DFT results

Fe8Cu (space group I4/mmm) | r2SCAN | bulk modulus: 172 GPa